hexagonal WSi2 (P6222), +2.25% biaxial strain in the (10-10) plane / PBEsol / E(ε) − E(0): 21.31 meV atom⁻¹ / mean biaxial stress (tension positive): 11.00 GPa
Ca2F6Mg2O (Pmmn, #59), (001) biaxial strain, ε = +2% / PBEsol / unit cell dimension a: 7.160 Å / cell parameter along the b axis: 7.590 Å / c-axis lattice parameter: 5.127 Å / theoretical density: 3.084 g/cm3 / average nearest-neighbor distance ⟨dNN⟩: 2.092 Å / smallest first-neighbour distance of oxygen: 2.017 Å
HfO6PbSr2 (I4/m, #87) / LDA / theoretical density: 8.012 g/cm3 / average nearest-neighbor distance ⟨dNN⟩: 2.155 Å / unit cell dimension a: 5.716 Å / c-axis lattice parameter: 8.333 Å / mean Pb-site bond distance (CN = 6): 2.133 Å
MgNa2Sn (P6_3/mmc, #194), ε_[0001] = +2%, uniaxial / WC / E(ε) − E(0): 1.294 meV atom⁻¹ / stress along the uniaxial loading direction (positive for tension): 0.693 GPa